ScGa3N4 (space group P-6m2), at 3 GPa | PBE | volume: 12 Å³/atom